Simulation summary

Ti2Ge3 in Cmce, #64, (101) face / r²SCAN / specific surface energy: 1.2 J m⁻²
FeB-type manganese monoboride in Pnma, #62, (211) face / r²SCAN / specific surface energy: 2.7 J m⁻²
Fe6Ga2B in Fm-3m, #225, (111) face / r²SCAN / specific surface energy: 1.8 J m⁻²
CaGeN2 in I-42d / r²SCANh / ΔEf: -0.8 eV per atom
SrFe2Ge2 in C2/m / r²SCAN / largest atom-resolved magnetic moment: 2.77 Bohr magnetons / saturation magnetisation μ_0M_s: 0.00 T / absolute value of the spin polarization at EF: 0.00 % / energy gain of the FM state over the most stable alternative spin configuration: -56 meV per magnetic atom
BiGaO3 in Pcca, #54 / HSE / calculated E_gap: 3.1 eV
cation-ordered wurtzite Zn3WN4 / r²SCANh / ΔEf: -0.4 eV per atom
ZnIn2GeN4 in I-42m / r²SCAN / theoretical density: 6.57 g cm⁻³ / E_hull (compound itself excluded from the hull): 47 meV/atom / cohesion energy: 3.83 eV per atom